DFT results

[r2SCAN meta-GGA] γ′-trinickel aluminide [Pm3̄m], Au(Al) defect, 1 in 8: average DOS within approximately ±0.4 eV of the Fermi level = 0.719 states/eV per atom, DOS spin polarization near EF = -53.85 %, maximum local spin moment = 0.402 Bohr magnetons
[PET-OMAD-S (machine-learned potential)] SrRuSb₂ [P4/nmm] (remark: without LO-TO splitting): top zone-centre optical mode = 239 cm⁻¹